Computed values

Crystal & Case & Theory & Remark & Adsorption energy (negative if bound) [eV] \\
\hline
AlI3 adsorbed on α-cristobalite SiO2(101) with 4.9 single silanols per nm² & coverage 0.61 per nm², intact & HSE06-D3//r2SCAN+rVV10 & the same calculation in r2SCAN+rVV10 missed its lab check; counts from the monomer, though the vapour can be largely dimers & -1.90 \\
AlCl3 on the bare aluminum (111) surface & associative (non-dissociative) adsorption at 0.91 nm⁻² & vdW-DF2 & the same calculation in r2SCAN+rVV10 missed its lab check; counts from the monomer, though the vapour can be largely dimers & -0.98 \\
RuCp2 adsorbed on AlN(0001), with NH2 on three in four of the top Al atoms and NH3 on the rest & associative (non-dissociative) adsorption at 1.00 nm⁻² & rev-vdW-DF2//r2SCAN+rVV10 & not checked against measurements; the slab has an unscreened polarization field & -0.42 \\
EtI adsorbed on amorphous Si2N2O with 1.7 NH2, 3.4 OH and 3.4 NH per nm² & coverage 0.85 per nm², intact & ωB97M-V//r2SCAN+rVV10 & not checked against measurements; one small patch, and a learned potential made the glass; the surface is metastable, as it has a lower form & -0.56 \\
COS/α-Al$_{2}$O$_{3}$(0001) adsorption system, bare surface & associative (non-dissociative) adsorption at 0.73 nm⁻² & ωB97M-V//r2SCAN+rVV10 & not checked against measurements & -1.51 \\
HfCl$_{4}$* on diamond(100)-2×1 with singly H-terminated dimer atoms & associative (non-dissociative) adsorption at 0.99 nm⁻² & r2SCAN+rVV10 & not checked against measurements & -0.39 \\
HCOOH adsorbed on Co(0001) bearing a monolayer H overlayer in fcc hollows & associative (non-dissociative) adsorption at 1.19 nm⁻² & vdW-DF2 & not checked against measurements; at best metastable, as a reacted form is lower in r2SCAN+rVV10 & -0.22 \\
HNMe2 adsorbed on bare Ge(100), with buckled dimers (p(2×2)) & associative (non-dissociative) adsorption at 0.78 nm⁻² & HSE06-D3//r2SCAN+rVV10 & the same calculation in r2SCAN+rVV10 missed its lab check & -1.62 \\